First-principles data

crystal; space group; case; method; result
monoclinic In4S3; C2/m, #12; temperature: 600, bands: hse06, doping: 19; Boltzmann transport at a constant relaxation time (r²SCAN's bands fitted to HSE06's, with spin-orbit coupling); "S (p = 10¹⁹ cm⁻³, T = 600 K, constant τ) 351 uV/K; m*_cond (10¹⁹ holes/cm³, 600 K) 0.87 m0; Nv*K* (p-type, 10¹⁹ cm⁻³, 600 K) 0.8; peak thermoelectric power factor (PF) for holes at 600 K with a constant relaxation time of 10 fs 7.7 μW/(cm K²); maximum p-type power factor along the best axis at 600 K (τ = 10 fs) 10.1 μW/(cm K²); p-type power factor anisotropy at 600 K (best-axis peak over worst-axis value at the same doping) 2.1"
TaCoCuAl; F-43m; -; r2SCAN meta-GGA; magnetic moment per atom 0.00 μ_B/atom
Li4RhH4; I4/m; spin-orbit: if heavy; r2SCAN meta-GGA; "ωln 42.7 meV; λep⟨(ħω)²⟩ in r²SCAN, including any correction for spin–orbit coupling 2012 meV²"
tetragonal TiNbMo2N2; P4mm, #99; spin-orbit: if heavy; phonons alone in r²SCAN, at 300 K; "phonon-limited electrical resistivity at room temperature (r2SCAN, including any spin-orbit correction) 19.14 micro-ohm cm; electron mean free path λ at room temperature (r2SCAN, with any SOC correction) 8.0 nm"
monoclinic ZnFeOF3; P21/m, #11; (101)-oriented surface; r²SCAN+U; surface energy per unit area 0.51 J/m²
B20 MnSi; P213, #198; (110)-oriented surface; r2SCAN meta-GGA; surface energy per unit area 1.83 J/m²
trigonal CaRe2O8; P-3, #147; -; r2SCAN meta-GGA; volume per atom 16.5 A^3/atom
rhombohedral Cs2In2O3; R32, #155; -; DD-r²SCANH with spin-orbit coupling; Eg^dir − Eg (DD-r2SCANH) 0.00 eV
ScAlB2O6; C2/c; no spin; r²SCAN+U; formation energy from the elements -3.20 eV/atom
monoclinic TlPuO4; P21/c, #14; -; r2SCAN meta-GGA; "density 8.50 g/cc; energy above the lowest-energy combination of other phases 82 meV atom⁻¹; cohesive energy Ec 4.82 eV/atom"
CsRh5S8; C2/m; no spin; r2SCAN meta-GGA; "density 5.62 g/cc; cohesive energy Ec 4.36 eV/atom"
cubic Cu3WO6; Pa-3, #205; temperature: 300; r²SCAN+U; "four-phonon scattering fraction for heat-carrying modes at room temperature from the Boltzmann transport equation with r2SCAN+U 25.0 %; mean free path at which the normalized cumulative κph reaches 0.5 at room temperature in r²SCAN+U BTE calculations 50.9 nm"